Calculated properties

RbOsCl6 (R-3m); r2SCAN+rVV10; net magnetic moment μ 0.00 Bohr magnetons per atom
LiAg2NpS4 (P2/m); r²SCAN; net magnetic moment μ 0.00 Bohr magnetons per atom